Computed values

r2SCAN run on Tl₂CuCl₃F (Cmmm) finished: ΔE_f = -1.23 eV atom⁻¹
r2SCAN run on Y₂Pd₃P (Fmmm) finished: ΔE_f = -1.03 eV atom⁻¹
r2SCAN+rVV10 run on BaYbI₄ (P2/m) finished: ΔE_f = -1.85 eV atom⁻¹
r2SCAN run on Mg₂AuZn (P4/mmm) finished: ΔE_f = -0.35 eV atom⁻¹
r2SCAN run on LaMgNi (P6̄2m) finished: ΔE_f = -0.22 eV atom⁻¹
r2SCAN run on BaCaSi (P4/nmm) finished: ΔE_f = -0.54 eV atom⁻¹
r2SCAN+rVV10 run on ordered Sr₀.₅Ca₀.₅Se (P6₃/mmc) finished: ΔE_f = -2.30 eV atom⁻¹
r2SCAN run on Y₃RuZn₈ (R3m) finished: ΔE_f = -0.32 eV atom⁻¹
r2SCAN+rVV10 run on Y₈As₃TeSe₄ (R3̄m) finished: ΔE_f = -1.95 eV atom⁻¹
r2SCAN run on LaPt₂Sn₂ (P2₁/m) finished: ΔE_f = -0.99 eV atom⁻¹
r2SCAN+U run on AgCuPO₄ (Pbca) finished: ΔE_f = -1.59 eV atom⁻¹
r2SCAN+U run on Cd₃NpO₆ (R3̄) finished: ΔE_f = -1.98 eV atom⁻¹
r2SCAN run on TiMo5 (Cmmm) finished: ΔE_f = -0.12 eV atom⁻¹
r2SCAN+rVV10 run on C₇H₁₂CuN₅S₃ (P2₁/m) finished: ΔE_f = -0.11 eV atom⁻¹
r2SCAN run on ScTiIn₂ (P4/mmm) finished: ΔE_f = -0.43 eV atom⁻¹
r2SCAN+rVV10 run on C₁₄H₁₂Br₂N₈O₄Pd (P1̄) finished: ΔE_f = -0.27 eV atom⁻¹